| formula | symmetry | case | theory | remark | result | experiment |
|---|---|---|---|---|---|---|
| CaScGe2 | Amm2, No. 38 | - | DFT (PBEsol) | - | volume per atom 21.0 Å³/atom | - |
| Ag2SnSe2Te | Cmc21, No. 36 | - | DFT (PBEsol) | - | Hill shear modulus 12.64 GPa; VRH Young's modulus 34.90 GPa; Poisson's ratio (Voigt–Reuss–Hill average) 0.381; longitudinal wave velocity of the polycrystalline aggregate 3.312 km s⁻¹; transverse elastic wave velocity in the polycrystal 1.454 km s⁻¹; elastic-constant Debye temperature TD 159.6 K | - |
| MgLa2Y | P4mm, No. 99 | +1.6% biaxial strain in (001), no Poisson relaxation | SOGGA | - | mean density of states in a window of roughly ±0.2 eV centred on EF 1.256 states/eV per atom; ⟨vF⟩ 2.856 10⁵ m/s; ΔE vs. the undeformed cell 3.263 meV per atom; mean in-plane normal stress in the tension-positive convention 1.082 GPa | - |
| Br3F | Cmc21 | - | sX-LDA | - | calculated lowest direct bandgap 2.772 eV; harmonic average of the effective mass of holes over crystal directions 1.964 m_0 | - |
| Cu2HfAs2 | P-3m1, No. 164 | - | LAK | doubtful: it includes the strain energy of another functional's geometry | formation energy per atom -0.43 eV/atom | - |
| AgInRuH6 | P312 | - | MACE-MPA-0 (machine-learned potential) | - | lowest q = 0 optical phonon frequency ν_opt (minus sign if imaginary) 34.38 cm-1 | - |
| γ-InSe | R3m | - | LDA (VWN) | - | calculated Eg 0.18 eV | band gap 1.25 eV (γ, single crystal, 298 K, PL peak energy, exfoliated multilayer flake about 20 nm thick, photoluminescence) |
| LiC | Immm, No. 71 | - | DFT (PBEsol) | - | calculated lowest direct bandgap 3.416 eV | - |